Within r2SCAN, trigonal Al2 Cu1 Ti3 [P-3m1, no. 164] is found to have a density of 4.665 g/cm³, a mean distance to the nearest neighbour of 2.697 Å, a lattice constant a of 4.439 Å, a lattice constant c of 5.446 Å and a mean distance from the Al site to its 11 nearest neighbours of 2.837 Å.
orthorhombic Cs2 F3 I1 Pd1 [Amm2, no. 38] was studied in mBJ, where its theoretical smallest direct gap equals 2.231 eV.
monoclinic Nb2 Si3 Zr2 [C2/m, no. 12] was studied in r2SCAN, where its volume equals 18 Å³ per atom.
Within PET-OMAD-S (machine-learned potential), rhombohedral ordered In0.25Sc0.75N [R3m, no. 160] is found to have a formation energy of -1.3 eV per atom.